First-principles data

A Si(i)^0 center in cubic SiAs2 (24 atoms per supercell) was studied in r2SCAN, where its density of states within about 0.4 eV of the Fermi energy equals 0.218 states/eV per atom.